Computed values

GaAs0.6875Sb0.3125/In0.5Ga0.5As on In0.25Al0.75As(001); HSE06 with spin–orbit coupling; conduction band offset E<sub>c</sub>(In<sub>0.5</sub>Ga<sub>0.5</sub>As) − E<sub>c</sub>(GaAs<sub>0.6875</sub>Sb<sub>0.3125</sub>): -0.357 eV; valence band offset E<sub>v</sub>(GaAs<sub>0.6875</sub>Sb<sub>0.3125</sub>) − E<sub>v</sub>(In<sub>0.5</sub>Ga<sub>0.5</sub>As): 0.249 eV; computed bandgap of GaAs<sub>0.6875</sub>Sb<sub>0.3125</sub>: 0.834 eV; computed bandgap of In<sub>0.5</sub>Ga<sub>0.5</sub>As: 0.727 eV
In<sub>0.3125</sub>Ga<sub>0.6875</sub>As<sub>0.75</sub>P<sub>0.25</sub>/InAlP (43.75% In) heterojunction on a (001) GaAs<sub>0.9375</sub>P<sub>0.0625</sub> substrate; HSE06 with spin–orbit coupling; conduction band offset E<sub>c</sub>(In<sub>0.4375</sub>Al<sub>0.5625</sub>P) − E<sub>c</sub>(In<sub>0.3125</sub>Ga<sub>0.6875</sub>As<sub>0.75</sub>P<sub>0.25</sub>): 0.222 eV; valence band offset E<sub>v</sub>(In<sub>0.3125</sub>Ga<sub>0.6875</sub>As<sub>0.75</sub>P<sub>0.25</sub>) − E<sub>v</sub>(In<sub>0.4375</sub>Al<sub>0.5625</sub>P): 0.795 eV; computed bandgap of In<sub>0.3125</sub>Ga<sub>0.6875</sub>As<sub>0.75</sub>P<sub>0.25</sub>: 1.17 eV; computed bandgap of In<sub>0.4375</sub>Al<sub>0.5625</sub>P: 2.18 eV
InAs/InP heterojunction on a (001) In<sub>0.81</sub>Al<sub>0.19</sub>As substrate; HSE06 with spin–orbit coupling; conduction band offset E<sub>c</sub>(InP) − E<sub>c</sub>(InAs): 0.478 eV; valence band offset E<sub>v</sub>(InAs) − E<sub>v</sub>(InP): 0.370 eV; computed bandgap of InAs: 0.313 eV; computed bandgap of InP: 1.16 eV; vs experimental value: the interface of InP with InAs: conduction band offset 0.5 eV (InP's edge is the higher)
HgCdTe (68.75% Hg)/ZnCdTe (50% Zn) heterojunction on a (001) CdTe substrate; HSE06 with spin–orbit coupling; conduction band offset E<sub>c</sub>(Zn<sub>0.5</sub>Cd<sub>0.5</sub>Te) − E<sub>c</sub>(Hg<sub>0.6875</sub>Cd<sub>0.3125</sub>Te): 0.986 eV; valence band offset E<sub>v</sub>(Hg<sub>0.6875</sub>Cd<sub>0.3125</sub>Te) − E<sub>v</sub>(Zn<sub>0.5</sub>Cd<sub>0.5</sub>Te): 0.246 eV; computed bandgap of Hg<sub>0.6875</sub>Cd<sub>0.3125</sub>Te: 0.105 eV; computed bandgap of Zn<sub>0.5</sub>Cd<sub>0.5</sub>Te: 1.34 eV
InAs/In0.0625Al0.9375As0.625Sb0.375 on InP(001); HSE06 with spin–orbit coupling; conduction band offset E<sub>c</sub>(In<sub>0.0625</sub>Al<sub>0.9375</sub>As<sub>0.625</sub>Sb<sub>0.375</sub>) − E<sub>c</sub>(InAs): 1.03 eV; valence band offset E<sub>v</sub>(InAs) − E<sub>v</sub>(In<sub>0.0625</sub>Al<sub>0.9375</sub>As<sub>0.625</sub>Sb<sub>0.375</sub>): 0.200 eV; computed bandgap of InAs: 0.319 eV; computed bandgap of In<sub>0.0625</sub>Al<sub>0.9375</sub>As<sub>0.625</sub>Sb<sub>0.375</sub>: 1.55 eV
InGaAs (93.75% In)/AlAsSb (50% Sb) heterojunction on a (001) AlAs<sub>0.375</sub>Sb<sub>0.625</sub> substrate; HSE06 with spin–orbit coupling; conduction band offset E<sub>c</sub>(AlAs<sub>0.5</sub>Sb<sub>0.5</sub>) − E<sub>c</sub>(In<sub>0.9375</sub>Ga<sub>0.0625</sub>As): 1.07 eV; valence band offset E<sub>v</sub>(In<sub>0.9375</sub>Ga<sub>0.0625</sub>As) − E<sub>v</sub>(AlAs<sub>0.5</sub>Sb<sub>0.5</sub>): 0.0913 eV; computed bandgap of In<sub>0.9375</sub>Ga<sub>0.0625</sub>As: 0.334 eV; computed bandgap of AlAs<sub>0.5</sub>Sb<sub>0.5</sub>: 1.49 eV
Al<sub>0.8125</sub>Ga<sub>0.1875</sub>As<sub>0.3125</sub>P<sub>0.6875</sub>/Ge heterojunction on a (110) Ge substrate; HSE06 with spin–orbit coupling (remark: this method failed a lab check: barrier for electrons); conduction band offset E<sub>c</sub>(Ge) − E<sub>c</sub>(Al<sub>0.8125</sub>Ga<sub>0.1875</sub>As<sub>0.3125</sub>P<sub>0.6875</sub>): 0.0814 eV
InGaAs (50% In)/InP heterojunction on a (001) In<sub>0.375</sub>Ga<sub>0.625</sub>As substrate; HSE06 with spin–orbit coupling; conduction band offset E<sub>c</sub>(InP) − E<sub>c</sub>(In<sub>0.5</sub>Ga<sub>0.5</sub>As): 0.256 eV; valence band offset E<sub>v</sub>(In<sub>0.5</sub>Ga<sub>0.5</sub>As) − E<sub>v</sub>(InP): 0.439 eV; computed bandgap of In<sub>0.5</sub>Ga<sub>0.5</sub>As: 0.708 eV; computed bandgap of InP: 1.40 eV
Si/SiGe (53.125% Ge) heterojunction on a (001) Si<sub>0.9375</sub>Ge<sub>0.0625</sub> substrate; HSE06 with spin–orbit coupling; conduction band offset E<sub>c</sub>(Si<sub>0.46875</sub>Ge<sub>0.53125</sub>) − E<sub>c</sub>(Si): 0.228 eV; valence band offset E<sub>v</sub>(Si) − E<sub>v</sub>(Si<sub>0.46875</sub>Ge<sub>0.53125</sub>): -0.523 eV; computed bandgap of Si: 1.08 eV; computed bandgap of Si<sub>0.46875</sub>Ge<sub>0.53125</sub>: 0.787 eV
In<sub>0.5625</sub>Al<sub>0.25</sub>Ga<sub>0.1875</sub>As/GaAsSb (93.75% Sb) heterojunction on a (001) InP substrate; HSE06 with spin–orbit coupling; conduction band offset E<sub>c</sub>(GaAs<sub>0.0625</sub>Sb<sub>0.9375</sub>) − E<sub>c</sub>(In<sub>0.5625</sub>Al<sub>0.25</sub>Ga<sub>0.1875</sub>As): 0.633 eV; valence band offset E<sub>v</sub>(In<sub>0.5625</sub>Al<sub>0.25</sub>Ga<sub>0.1875</sub>As) − E<sub>v</sub>(GaAs<sub>0.0625</sub>Sb<sub>0.9375</sub>): -0.926 eV; computed bandgap of In<sub>0.5625</sub>Al<sub>0.25</sub>Ga<sub>0.1875</sub>As: 0.981 eV; computed bandgap of GaAs<sub>0.0625</sub>Sb<sub>0.9375</sub>: 0.688 eV
In<sub>0.3125</sub>Ga<sub>0.6875</sub>As<sub>0.125</sub>Sb<sub>0.875</sub>/AlGaSb (25% Al) heterojunction on a (001) GaSb substrate; HSE06 with spin–orbit coupling; conduction band offset E<sub>c</sub>(Al<sub>0.25</sub>Ga<sub>0.75</sub>Sb) − E<sub>c</sub>(In<sub>0.3125</sub>Ga<sub>0.6875</sub>As<sub>0.125</sub>Sb<sub>0.875</sub>): 0.421 eV; valence band offset E<sub>v</sub>(In<sub>0.3125</sub>Ga<sub>0.6875</sub>As<sub>0.125</sub>Sb<sub>0.875</sub>) − E<sub>v</sub>(Al<sub>0.25</sub>Ga<sub>0.75</sub>Sb): 0.125 eV; computed bandgap of In<sub>0.3125</sub>Ga<sub>0.6875</sub>As<sub>0.125</sub>Sb<sub>0.875</sub>: 0.333 eV; computed bandgap of Al<sub>0.25</sub>Ga<sub>0.75</sub>Sb: 0.880 eV
CdSe/CdSTe (62.5% Te) heterojunction on a (001) ZnTe substrate; HSE06 with spin–orbit coupling; conduction band offset E<sub>c</sub>(CdS<sub>0.375</sub>Te<sub>0.625</sub>) − E<sub>c</sub>(CdSe): 0.331 eV; valence band offset E<sub>v</sub>(CdSe) − E<sub>v</sub>(CdS<sub>0.375</sub>Te<sub>0.625</sub>): -0.629 eV; computed bandgap of CdSe: 1.38 eV; computed bandgap of CdS<sub>0.375</sub>Te<sub>0.625</sub>: 1.08 eV
SiGe (87.5% Ge)/SiGe (12.5% Ge) heterojunction on a (001) Si<sub>0.875</sub>Ge<sub>0.125</sub> substrate; HSE06 with spin–orbit coupling; conduction band offset E<sub>c</sub>(Si<sub>0.875</sub>Ge<sub>0.125</sub>) − E<sub>c</sub>(Si<sub>0.125</sub>Ge<sub>0.875</sub>): -0.308 eV; valence band offset E<sub>v</sub>(Si<sub>0.125</sub>Ge<sub>0.875</sub>) − E<sub>v</sub>(Si<sub>0.875</sub>Ge<sub>0.125</sub>): 0.784 eV; computed bandgap of Si<sub>0.125</sub>Ge<sub>0.875</sub>: 0.594 eV; computed bandgap of Si<sub>0.875</sub>Ge<sub>0.125</sub>: 1.07 eV
Al<sub>0.5</sub>Ga<sub>0.5</sub>As<sub>0.75</sub>P<sub>0.25</sub>/Al<sub>0.3125</sub>Ga<sub>0.6875</sub>P<sub>0.6875</sub>Sb<sub>0.3125</sub> heterojunction on a (001) GaAs substrate; HSE06 with spin–orbit coupling; conduction band offset E<sub>c</sub>(Al<sub>0.3125</sub>Ga<sub>0.6875</sub>P<sub>0.6875</sub>Sb<sub>0.3125</sub>) − E<sub>c</sub>(Al<sub>0.5</sub>Ga<sub>0.5</sub>As<sub>0.75</sub>P<sub>0.25</sub>): 0.0164 eV; valence band offset E<sub>v</sub>(Al<sub>0.5</sub>Ga<sub>0.5</sub>As<sub>0.75</sub>P<sub>0.25</sub>) − E<sub>v</sub>(Al<sub>0.3125</sub>Ga<sub>0.6875</sub>P<sub>0.6875</sub>Sb<sub>0.3125</sub>): -0.411 eV; computed bandgap of Al<sub>0.5</sub>Ga<sub>0.5</sub>As<sub>0.75</sub>P<sub>0.25</sub>: 1.90 eV; computed bandgap of Al<sub>0.3125</sub>Ga<sub>0.6875</sub>P<sub>0.6875</sub>Sb<sub>0.3125</sub>: 1.50 eV
In0.9375Ga0.0625As/InAs0.625P0.375 on In0.875Al0.125As(001); HSE06 with spin–orbit coupling; conduction band offset E<sub>c</sub>(InAs<sub>0.625</sub>P<sub>0.375</sub>) − E<sub>c</sub>(In<sub>0.9375</sub>Ga<sub>0.0625</sub>As): 0.177 eV; valence band offset E<sub>v</sub>(In<sub>0.9375</sub>Ga<sub>0.0625</sub>As) − E<sub>v</sub>(InAs<sub>0.625</sub>P<sub>0.375</sub>): 0.142 eV; computed bandgap of In<sub>0.9375</sub>Ga<sub>0.0625</sub>As: 0.322 eV; computed bandgap of InAs<sub>0.625</sub>P<sub>0.375</sub>: 0.641 eV
LaGaO<sub>3</sub>/AgTa<sub>0.5</sub>Nb<sub>0.5</sub>O<sub>3</sub> heterojunction on a (001) GdScO<sub>3</sub> substrate; a dielectric-dependent hybrid with spin–orbit coupling (remark: this method failed a lab check: barrier for electrons); conduction band offset E<sub>c</sub>(AgTa<sub>0.5</sub>Nb<sub>0.5</sub>O<sub>3</sub>) − E<sub>c</sub>(LaGaO<sub>3</sub>): -2.11 eV
InGaSb (50% In)/AlAsSb (75% Sb) heterojunction on a (001) In<sub>0.25</sub>Al<sub>0.75</sub>Sb substrate; HSE06 with spin–orbit coupling; conduction band offset E<sub>c</sub>(AlAs<sub>0.25</sub>Sb<sub>0.75</sub>) − E<sub>c</sub>(In<sub>0.5</sub>Ga<sub>0.5</sub>Sb): 0.402 eV; valence band offset E<sub>v</sub>(In<sub>0.5</sub>Ga<sub>0.5</sub>Sb) − E<sub>v</sub>(AlAs<sub>0.25</sub>Sb<sub>0.75</sub>): 0.454 eV; computed bandgap of In<sub>0.5</sub>Ga<sub>0.5</sub>Sb: 0.271 eV; computed bandgap of AlAs<sub>0.25</sub>Sb<sub>0.75</sub>: 1.13 eV
K<sub>0.5</sub>Na<sub>0.5</sub>SbO<sub>3</sub>/PbTiO<sub>3</sub> heterojunction on a (001) GdScO<sub>3</sub> substrate; a dielectric-dependent hybrid with spin–orbit coupling (remark: this method failed a lab check: barrier for electrons); conduction band offset E<sub>c</sub>(PbTiO<sub>3</sub>) − E<sub>c</sub>(K<sub>0.5</sub>Na<sub>0.5</sub>SbO<sub>3</sub>): 1.89 eV
AlGaAs (12.5% Al)/AlGaAs (37.5% Al) heterojunction on a (001) GaAs substrate; HSE06 with spin–orbit coupling; conduction band offset E<sub>c</sub>(Al<sub>0.375</sub>Ga<sub>0.625</sub>As) − E<sub>c</sub>(Al<sub>0.125</sub>Ga<sub>0.875</sub>As): 0.230 eV; valence band offset E<sub>v</sub>(Al<sub>0.125</sub>Ga<sub>0.875</sub>As) − E<sub>v</sub>(Al<sub>0.375</sub>Ga<sub>0.625</sub>As): 0.143 eV; computed bandgap of Al<sub>0.125</sub>Ga<sub>0.875</sub>As: 1.44 eV; computed bandgap of Al<sub>0.375</sub>Ga<sub>0.625</sub>As: 1.81 eV
Si0.625Ge0.375/Si0.34375Ge0.5625Sn0.09375 on Si0.625Ge0.375(001); HSE06 with spin–orbit coupling; conduction band offset E<sub>c</sub>(Si<sub>0.34375</sub>Ge<sub>0.5625</sub>Sn<sub>0.09375</sub>) − E<sub>c</sub>(Si<sub>0.625</sub>Ge<sub>0.375</sub>): 0.0905 eV; valence band offset E<sub>v</sub>(Si<sub>0.625</sub>Ge<sub>0.375</sub>) − E<sub>v</sub>(Si<sub>0.34375</sub>Ge<sub>0.5625</sub>Sn<sub>0.09375</sub>): -0.505 eV; computed bandgap of Si<sub>0.625</sub>Ge<sub>0.375</sub>: 0.990 eV; computed bandgap of Si<sub>0.34375</sub>Ge<sub>0.5625</sub>Sn<sub>0.09375</sub>: 0.576 eV
InGaAs (50% In)/AlAs heterojunction on a (110) In<sub>0.25</sub>Al<sub>0.75</sub>As substrate; HSE06 with spin–orbit coupling; conduction band offset E<sub>c</sub>(AlAs) − E<sub>c</sub>(In<sub>0.5</sub>Ga<sub>0.5</sub>As): 0.544 eV; valence band offset E<sub>v</sub>(In<sub>0.5</sub>Ga<sub>0.5</sub>As) − E<sub>v</sub>(AlAs): 0.611 eV; computed bandgap of In<sub>0.5</sub>Ga<sub>0.5</sub>As: 0.756 eV; computed bandgap of AlAs: 1.91 eV
GaPSb (62.5% Sb)/InGaAs (18.75% In) heterojunction on a (001) GaAs substrate; HSE06 with spin–orbit coupling; conduction band offset E<sub>c</sub>(In<sub>0.1875</sub>Ga<sub>0.8125</sub>As) − E<sub>c</sub>(GaP<sub>0.375</sub>Sb<sub>0.625</sub>): -0.450 eV; valence band offset E<sub>v</sub>(GaP<sub>0.375</sub>Sb<sub>0.625</sub>) − E<sub>v</sub>(In<sub>0.1875</sub>Ga<sub>0.8125</sub>As): 0.565 eV; computed bandgap of GaP<sub>0.375</sub>Sb<sub>0.625</sub>: 0.919 eV; computed bandgap of In<sub>0.1875</sub>Ga<sub>0.8125</sub>As: 1.03 eV
InGaAs (93.75% In)/AlAs heterojunction on a (001) In<sub>0.49</sub>Ga<sub>0.51</sub>As substrate; HSE06 with spin–orbit coupling; conduction band offset E<sub>c</sub>(AlAs) − E<sub>c</sub>(In<sub>0.9375</sub>Ga<sub>0.0625</sub>As): 0.785 eV; valence band offset E<sub>v</sub>(In<sub>0.9375</sub>Ga<sub>0.0625</sub>As) − E<sub>v</sub>(AlAs): 0.539 eV; computed bandgap of In<sub>0.9375</sub>Ga<sub>0.0625</sub>As: 0.348 eV; computed bandgap of AlAs: 1.67 eV
Zn0.9375Cd0.0625S0.25Se0.75/In0.25Al0.75P on Ge(110); HSE06 with spin–orbit coupling (remark: this method failed a lab check: barrier for electrons); conduction band offset E<sub>c</sub>(In<sub>0.25</sub>Al<sub>0.75</sub>P) − E<sub>c</sub>(Zn<sub>0.9375</sub>Cd<sub>0.0625</sub>S<sub>0.25</sub>Se<sub>0.75</sub>): 0.128 eV
In<sub>0.3125</sub>Ga<sub>0.6875</sub>As<sub>0.75</sub>Sb<sub>0.25</sub>/InAlAs (56.25% In) heterojunction on a (001) InP substrate; HSE06 with spin–orbit coupling; conduction band offset E<sub>c</sub>(In<sub>0.5625</sub>Al<sub>0.4375</sub>As) − E<sub>c</sub>(In<sub>0.3125</sub>Ga<sub>0.6875</sub>As<sub>0.75</sub>Sb<sub>0.25</sub>): 0.290 eV; valence band offset E<sub>v</sub>(In<sub>0.3125</sub>Ga<sub>0.6875</sub>As<sub>0.75</sub>Sb<sub>0.25</sub>) − E<sub>v</sub>(In<sub>0.5625</sub>Al<sub>0.4375</sub>As): 0.509 eV; computed bandgap of In<sub>0.3125</sub>Ga<sub>0.6875</sub>As<sub>0.75</sub>Sb<sub>0.25</sub>: 0.495 eV; computed bandgap of In<sub>0.5625</sub>Al<sub>0.4375</sub>As: 1.29 eV
In0.1875Ga0.8125As0.0625Sb0.9375/GaSb on GaSb(001); HSE06 with spin–orbit coupling; conduction band offset E<sub>c</sub>(GaSb) − E<sub>c</sub>(In<sub>0.1875</sub>Ga<sub>0.8125</sub>As<sub>0.0625</sub>Sb<sub>0.9375</sub>): 0.176 eV; valence band offset E<sub>v</sub>(In<sub>0.1875</sub>Ga<sub>0.8125</sub>As<sub>0.0625</sub>Sb<sub>0.9375</sub>) − E<sub>v</sub>(GaSb): 0.0330 eV; computed bandgap of In<sub>0.1875</sub>Ga<sub>0.8125</sub>As<sub>0.0625</sub>Sb<sub>0.9375</sub>: 0.380 eV; computed bandgap of GaSb: 0.589 eV
Al<sub>0.0625</sub>Ga<sub>0.9375</sub>As<sub>0.4375</sub>Sb<sub>0.5625</sub>/In<sub>0.4375</sub>Al<sub>0.0625</sub>Ga<sub>0.5</sub>As<sub>0.875</sub>Sb<sub>0.125</sub> heterojunction on a (001) InP substrate; HSE06 with spin–orbit coupling; conduction band offset E<sub>c</sub>(In<sub>0.4375</sub>Al<sub>0.0625</sub>Ga<sub>0.5</sub>As<sub>0.875</sub>Sb<sub>0.125</sub>) − E<sub>c</sub>(Al<sub>0.0625</sub>Ga<sub>0.9375</sub>As<sub>0.4375</sub>Sb<sub>0.5625</sub>): -0.479 eV; valence band offset E<sub>v</sub>(Al<sub>0.0625</sub>Ga<sub>0.9375</sub>As<sub>0.4375</sub>Sb<sub>0.5625</sub>) − E<sub>v</sub>(In<sub>0.4375</sub>Al<sub>0.0625</sub>Ga<sub>0.5</sub>As<sub>0.875</sub>Sb<sub>0.125</sub>): 0.287 eV; computed bandgap of Al<sub>0.0625</sub>Ga<sub>0.9375</sub>As<sub>0.4375</sub>Sb<sub>0.5625</sub>: 0.777 eV; computed bandgap of In<sub>0.4375</sub>Al<sub>0.0625</sub>Ga<sub>0.5</sub>As<sub>0.875</sub>Sb<sub>0.125</sub>: 0.585 eV
InGaAs (56.25% In)/Al<sub>0.5625</sub>Ga<sub>0.4375</sub>As<sub>0.4375</sub>Sb<sub>0.5625</sub> heterojunction on a (110) InP substrate; HSE06 with spin–orbit coupling; conduction band offset E<sub>c</sub>(Al<sub>0.5625</sub>Ga<sub>0.4375</sub>As<sub>0.4375</sub>Sb<sub>0.5625</sub>) − E<sub>c</sub>(In<sub>0.5625</sub>Ga<sub>0.4375</sub>As): 1.01 eV; valence band offset E<sub>v</sub>(In<sub>0.5625</sub>Ga<sub>0.4375</sub>As) − E<sub>v</sub>(Al<sub>0.5625</sub>Ga<sub>0.4375</sub>As<sub>0.4375</sub>Sb<sub>0.5625</sub>): -0.206 eV; computed bandgap of In<sub>0.5625</sub>Ga<sub>0.4375</sub>As: 0.608 eV; computed bandgap of Al<sub>0.5625</sub>Ga<sub>0.4375</sub>As<sub>0.4375</sub>Sb<sub>0.5625</sub>: 1.41 eV
In<sub>0.125</sub>Ga<sub>0.875</sub>As<sub>0.125</sub>Sb<sub>0.875</sub>/InAs heterojunction on a (001) GaSb substrate; HSE06 with spin–orbit coupling; conduction band offset E<sub>c</sub>(InAs) − E<sub>c</sub>(In<sub>0.125</sub>Ga<sub>0.875</sub>As<sub>0.125</sub>Sb<sub>0.875</sub>): -0.684 eV; valence band offset E<sub>v</sub>(In<sub>0.125</sub>Ga<sub>0.875</sub>As<sub>0.125</sub>Sb<sub>0.875</sub>) − E<sub>v</sub>(InAs): 0.543 eV; computed bandgap of In<sub>0.125</sub>Ga<sub>0.875</sub>As<sub>0.125</sub>Sb<sub>0.875</sub>: 0.404 eV; computed bandgap of InAs: 0.263 eV
In0.0625Al0.5625Ga0.375As/InP on In0.5Ga0.5As(001); HSE06 with spin–orbit coupling; conduction band offset E<sub>c</sub>(InP) − E<sub>c</sub>(In<sub>0.0625</sub>Al<sub>0.5625</sub>Ga<sub>0.375</sub>As): -0.430 eV; valence band offset E<sub>v</sub>(In<sub>0.0625</sub>Al<sub>0.5625</sub>Ga<sub>0.375</sub>As) − E<sub>v</sub>(InP): 0.286 eV; computed bandgap of In<sub>0.0625</sub>Al<sub>0.5625</sub>Ga<sub>0.375</sub>As: 1.54 eV; computed bandgap of InP: 1.39 eV
Si0.5Ge0.5/Si0.65625Ge0.34375 on Si(001); HSE06 with spin–orbit coupling; conduction band offset E<sub>c</sub>(Si<sub>0.65625</sub>Ge<sub>0.34375</sub>) − E<sub>c</sub>(Si<sub>0.5</sub>Ge<sub>0.5</sub>): -0.0650 eV; valence band offset E<sub>v</sub>(Si<sub>0.5</sub>Ge<sub>0.5</sub>) − E<sub>v</sub>(Si<sub>0.65625</sub>Ge<sub>0.34375</sub>): 0.160 eV; computed bandgap of Si<sub>0.5</sub>Ge<sub>0.5</sub>: 0.781 eV; computed bandgap of Si<sub>0.65625</sub>Ge<sub>0.34375</sub>: 0.875 eV
β-(Al0.125Ga0.875)2O3/β-Al1.25In0.5Ga0.25O3 heterojunction on a (001) β-(Al0.125Ga0.875)2O3 substrate; a dielectric-dependent hybrid with spin–orbit coupling; conduction band offset E<sub>c</sub>(β-Al1.25In0.5Ga0.25O3) − E<sub>c</sub>(β-(Al0.125Ga0.875)2O3): 0.213 eV; computed bandgap of β-(Al0.125Ga0.875)2O3: 5.30 eV; computed bandgap of β-Al<sub>1.25</sub>In<sub>0.5</sub>Ga<sub>0.25</sub>O<sub>3</sub>: 5.60 eV